{"formula": "baddeleyite (zirconia)", "case": "zirconium-site osmium (Os_Zr), charge +1, spin 3/2, about C1 symmetry, nucleus: Zr with 7 O at 2.04 to 2.25 Å, 3.22 Å from the atom with the most spin", "xc": "r²SCAN on HSE06 geometries", "remark": "hardly checked against measurements for such a metal; the isotropic part lacks core polarization; in a test radical the isotropic part was over 25% off the all-electron value", "axial hyperfine parameter b of ⁹¹Zr (defined by A∥ = a + 2b) [MHz]": -0.82}
{"formula": "ordered Hf0.5Zr0.5O2", "sg": "No. 7", "case": "oxygen-site sulfur (S_O), polar orthorhombic phase, Hf and Zr in alternate (001) planes, charge +1, spin 1/2, on the O site with 2 Hf and 1 Zr at a mean 2.11 Å, about C1 symmetry, nucleus: Zr with 6 O at 2.03 to 2.35 Å and 1 S at 2.50 Å, 2.5 Å from the atom with the most spin", "xc": "PBEsol on HSE06 geometries", "remark": "this charge is never the stable one; the isotropic part lacks core polarization", "axial hyperfine parameter b of ⁹¹Zr (defined by A∥ = a + 2b) [MHz]": 0.27}